In₃AlO₆ (R3), ε_biax = -1.6% in the (0001) plane; PBEsol; unit cell dimension a: 5.252 Å; lattice parameter c: 14.28 Å; mass density: 6.826 g cm⁻³; ⟨dNN⟩: 1.982 Å; smallest first-neighbour distance of indium: 2.091 Å; longest In bond length in the first coordination shell: 2.269 Å
cubic perovskite CsCaBr₃; HSE06@PBE; computed Eg: 5.56 eV
TaNbN₂ (P321), -1.5% uniaxial strain parallel to [11̄00]; PBEsol; V/N: 11.2 Å³/atom
Sr₂LaRuO₆ (R3̄), ε_biax = +1.5% in the (112̄0) plane; vdW-DF; computed Eg: 0.36 eV